At the HSE06 level, Pt at the Ga position (Pt_{Ga}) in ZB GaAs (charge -2, spin 1/2, about Cs symmetry, nucleus: As with 4 Ga at 2.45 to 2.47 Å, 6.1 Å from the atom with the most spin, mean of 2 alike) shows a quadrupole coupling eQVzz/h of ⁷⁵As of -13.9 MHz, a field-gradient asymmetry η of 0.48, a net spin on the atom (in its Voronoi cell) of 0.022 electrons, a net s spin on the atom (in its PAW sphere) of 0.002 electrons and a net p spin on the atom (in its PAW sphere) of 0.011 electrons.